First-principles data

formula  symmetry  case  functional  remark  result
LaB2C2  P4/mbm, #127  relaxed using the r2SCAN functional  r²SCAN with spin–orbit coupling + Boltzmann transport with a constant mean free path  not checked against measurements  [ρ(B) − ρ(0)]/ρ(0) (orbital, B ⊥ J, mean of three axes, Bλ = 100 T nm) 1.7 %; [ρ(B) − ρ(0)]/ρ(0) (orbital, B ⊥ J, mean of three axes, Bλ = 1000 T nm) 30 %; orbital contribution to the longitudinal magnetoresistance at Bλ = 100 T nm, averaged over x, y and z 0.098 %; orbital contribution to the longitudinal magnetoresistance at Bλ = 1000 T nm, averaged over x, y and z 3.2 %
beta-gallium oxide  -  As_O defect, on O bonded to 4 Ga at 2.01 Å on average, magnetization 0 μB per cell at charge +3 and 1 μB per cell at charge +2, not the lowest-energy form at charge +2  r2SCAN  it has rearranged away from the named sites; one charge is never the lowest (negative U); the host also self-traps holes; such barriers missed their lab check, and real ones can be far lower  classical activation energy for hole capture at charge +2, from the CC diagram 0.12 eV
MgF2 (110)  -  reaction Mg(NMe2)* + F* + Ga(NMe2)3(g) → Mg(NMe2)2* + GaF(NMe2)2(g) at a top Mg atom (originally bonded to 5 F), 1.58 nm² surface cell  r²SCAN+rVV10  not checked against measurements; a state may be metastable  reaction energy of ligand uptake 2.11 eV
a-In-Ga-O (cation ratio In:Ga = 2:1)  -  In atom (bonded to 6 O; 3.45 Å from the defect) at interstitial H (charge +1; as a hydroxyl; nearest metals In at 2.6 Å, In at 2.6 Å, In at 2.9 Å, In at 3.2 Å and Ga at 3.4 Å)  HSE06 on r²SCAN geometries  such values missed their lab check, which had only other elements; a learned potential made the glass  QCC C_Q for In-115 176 MHz
molybdenum (Mo)  Im-3m, #229  Ti_Mo defect  r2SCAN  -  partial charge on titanium from Bader analysis 1.21 e; magnetic moment on the Ti atom 0.0 μB; V_rel -0.3 Å3; nearest Ti–Mo separation 2.74 Å
H2O adsorbed on amorphous HfO2 with 6.7 OH per nm²  -  coverage 0.84 per nm², intact  r²SCAN+rVV10  one small patch, and a learned potential made the glass  shortest O_ads–Hf_surf bond distance 2.33 Å; shortest H···acceptor distance in an O-H···O hydrogen bond from the adsorbate 1.71 Å; largest change in O-H bond length on adsorption 0.036 Å
H-elimination step cyclo[CH(CH2CH3)CH2CH2CH2CH2CH2]* → cyclo[C(CH2CH3)CH2CH2CH2CH2CH2]* + H* on an Ru(0001) slab  -  -  harmonic transition-state theory on RPBE//rev-vdW-DF2  -  log10 kb (s⁻¹ per site, unit coverages) at 300 °C 7.9; log10 of the reaction probability per incident gas molecule at 300 °C -18.7
non-crystalline LaAlO3  -  reaction La-O + H2O → La-OH + H-O of one molecule with one La-O bond, at one 2.48 Å bond picked as typical, with the attacked La bonded to 8 O, and the leaving O to 4 La at angles of 94°, 98° and 147° to the bond, with the molecule beside it, before it reacts  r²SCAN+rVV10  a learned potential made the glass; other bonds change too  atoms-in-molecules (AIM) charge on the La undergoing attack 2.16 e; QTAIM charge of the leaving O atom -1.36 e; q_Bader(O of the molecule) -1.34 e; transferred-H Bader charge 0.64 e
beta-silicon nitride  -  Pt_i defect, charge +1, spin 1/2, about Ci symmetry, nucleus: Si with 4 N at 1.71 to 1.77 Å, 2.82 Å from the atom with the most spin, mean of 2 alike  DD-PBE0 on HSE06 geometries  -  spin density integrated over the atom's Voronoi cell -0.002 electrons
SiH2(NMe2)2 adsorbed on bare Si(100), with buckled dimers (p(2×2))  -  0.85 intact molecules per nm²  RPBE-D3//r²SCAN+rVV10  the same calculation in r2SCAN+rVV10 missed its lab check; partly dissociated, with a bond stretched by over 18%  ΔE_ads (negative means binding) -2.10 eV
copper (Cu)  Fm-3m, #225  freestanding 0.76-nm-thick (110)-oriented thin film, 6 atomic layers thick, top surface covered by an ordered hydrogen overlayer at 5.5 atoms nm⁻²  RPBE on rescaled r²SCAN geometries  this method missed its lab check on elements' work functions  WF (avg. of top and bottom faces) 4.49 eV
amorphous MoO3 with 4.1 OH per nm² (a model of molybdenum's native oxide)  -  reaction OH* + H2 → H* + H2O, 1.46 nm² cell  r²SCAN+rVV10  one patch of a glass that a learned potential made; other bonds change too  d(Mo–H) of the new bond in the product 1.71 Å